First-principles data

At the WC level, Ta3VO10 [Pm] (at 9 GPa) (remark: doubtful) shows an electron band mass of 1.22 m_0.
At the SCAN level, rock-salt calcium monoselenide shows an electron band mass of 0.40 m_0.